Simulation summary

Q: What does PBEsol+DMFT give for Sc6RuSe2 in P-62m (on the lattice of Sc6RuTe2)?
A: The largest lasting moment of a d shell in the paramagnet is 0.044 μB, the largest instantaneous moment of a d shell is 1.486 μB and the mass enhancement of the quasiparticles is 1.012.

Q: What does DFT-HSE06 give for La2Zn5Ga3 in P-4m2?
A: The formation energy is -0.50 eV per atom.

Q: What does DFT-PBEsol give for Rh7Au in Fm-3m?
A: The lowest optical phonon at the zone centre (negative if imaginary) is 107.8 cm⁻¹.

Task: estimate the TM result for Pd2AsTe3 in P-3m1, No. 164.
Answer: volume 22.5 Å³ per atom